Computed values

monoclinic BeAl2GeO6 in P21 by DFT-r2SCAN → magnetic moment per atom 0.00 μB/atom